{"formula": "HfO2", "sg": "Pca21", "case": "Ti on Hf's site next to a vacancy of O, charge -1, spin 1/2, on the O site with 4 Hf at a mean 2.18 Å, about C1 symmetry, nucleus: Hf with 7 O at 2.03 to 2.25 Å, 3.91 Å from the atom with the most spin", "xc": "r2SCAN on HSE06 geometries", "remark": "hardly checked against measurements for such a metal; the electron may be partly the host's own; the isotropic part lacks core polarization", "¹⁷⁷Hf isotropic hyperfine parameter a_iso [MHz]": 6.21, "¹⁷⁷Hf anisotropic hyperfine parameter b (A∥ = a + 2b) [MHz]": 0.35}